amorphous Al2O3 with 7.2 OH/nm², reaction PH2(tBu) → PH(tBu)* + H* (PH2(tBu) = (tert-butyl)phosphine), A = 1.11 nm², P = 10 Pa
functional: transition-state theory on HSE06-D3(BJ)//r2SCAN+rVV10
remark: r2SCAN+rVV10 missed its lab check on sticking probabilities; one patch of a glass that a learned potential made; the slab has a lower form; with estimated vibrations
log10 of the first-order rate constant for reaction of the adsorbed species, in s⁻¹, at 250 °C: -11.0

H/O/TiN(111) with a full O layer on the next-layer N sites and an H:O ratio of 1:3, H sitting on O, reaction O-[C5H13O2Si]* + Ru(EtCp)2 → O-Ru(EtCp)* + [C5H13O2Si]EtCp (Ru(EtCp)2 = bis(ethylcyclopentadienyl)ruthenium) at a full inhibitor layer of trimethoxy(propyl)silane (bound by Si(nPr)(OMe)3 + H* → SiC5H13O2* + CH4O; 1.8 per nm²), A = 1.62 nm², P = 10 Pa
functional: transition-state theory on rev-vdW-DF2//r2SCAN+rVV10
remark: not checked against measurements; a surface atom is drawn up, over an unknown barrier; from a constrained structure, not a true saddle; other bonds change too; with estimated vibrations
log10 of the first-order rate constant for reaction of the adsorbed species, in s⁻¹, at 250 °C: -45.7

amorphous Si3N4 with 4.3 NH2 and 4.3 NH per nm², reaction [C5HF6O2]* + MoO2Cl2 → Cl* + [C5HF6O2]MoO2Cl at a full inhibitor layer of hexafluoroacetylacetone (enol) (bound by Hhfac + NH2* → C5HO2F6* + NH3; 1.7 per nm²), less one molecule per cell,, 1.16 nm² cell, gas at 10 Pa
functional: transition-state theory on rev-vdW-DF2//r2SCAN+rVV10
remark: not checked against measurements; its edge-sharing tetrahedra may be unusually reactive; one patch of a glass that a learned potential made; the slab has a lower form; with estimated vibrations
log10 of the first-order rate constant for reaction of the adsorbed species, in s⁻¹, at 400 °C: -4.3

amorphous SiO2 with 4.1 OH/nm², reaction O-H* + Ru(chd)(CO)3 → O-Ru(CO)3(chd·H)* (Ru(chd)(CO)3 = tricarbonyl(1,3-cyclohexadiene)ruthenium) at a full inhibitor layer of bis(dimethylamino)dimethylsilane (bound by SiMe2(NMe2)2 + H* → SiC4H12N* + C2H7N; 2.1 per nm²), less one molecule per cell,, A = 1.45 nm², P = 10 Pa
functional: transition-state theory on optB88-vdW//r2SCAN+rVV10
remark: not checked against measurements; an unconfirmed saddle; one patch of a glass that a learned potential made; the reference layer relaxed to a lower form; the slab has a lower form; with estimated vibrations
log10 of the first-order rate constant for reaction of the adsorbed species, in s⁻¹, at 250 °C: 0.8

bare Ru(0001), reaction Hf(NMe2)4 → Hf(NMe2)3* + NMe2* (Hf(NMe2)4 = tetrakis(dimethylamido)hafnium) at a full inhibitor layer of ethanethiol (bound by EtSH → C2H5S* + ½ H2; 6.3 per nm²), 1.57 nm² cell, gas at 10 Pa
functional: transition-state theory on optB88-vdW//r2SCAN+rVV10
remark: not checked against measurements; a structure isn't fully relaxed; from a constrained structure, not a true saddle; with estimated vibrations
log10 of the first-order rate constant for reaction of the adsorbed species, in s⁻¹, at 250 °C: -36.0

bare (110) face of molybdenum, reaction Ru(dmbd)(CO)3 → Ru(dmbd)(CO)2* + CO* (Ru(dmbd)(CO)3 = tricarbonyl(2,3-dimethylbutadiene)ruthenium), A = 1.12 nm², P = 10 Pa
functional: transition-state theory on optB88-vdW//r2SCAN+rVV10
remark: r2SCAN+rVV10 missed its lab check on sticking probabilities; a lower path may exist
log10 of the first-order rate constant for reaction of the adsorbed species, in s⁻¹, at 250 °C: 9.2

bare (110) face of tungsten, reaction Hf(NMe2)4 → Hf(NMe2)3* + NMe2* (Hf(NMe2)4 = tetrakis(dimethylamido)hafnium) at a full inhibitor layer of 1,3-dimethylimidazol-2-ylidene (bound by IMe → C5H7N2* + ½ H2; 3.4 per nm²), less one molecule per cell,, A = 1.48 nm², P = 10 Pa
functional: transition-state theory on rev-vdW-DF2//r2SCAN+rVV10
remark: not checked against measurements; with estimated vibrations
log10 of the first-order rate constant for reaction of the adsorbed species, in s⁻¹, at 250 °C: -10.9

amorphous HfO2 with 6.7 OH/nm², reaction O-H* + Hf(MeCp)2Me2 → O-Hf(MeCp)Me2* + MeCpH (Hf(MeCp)2Me2 = dimethylbis(methylcyclopentadienyl)hafnium), A = 1.19 nm², P = 10 Pa
functional: transition-state theory on ωB97M-V//r2SCAN+rVV10
remark: r2SCAN+rVV10 missed its lab check on sticking probabilities; a lower path may exist; crowded by its periodic images; one patch of a glass that a learned potential made; with estimated vibrations
log10 of the first-order rate constant for reaction of the adsorbed species, in s⁻¹, at 250 °C: -3.6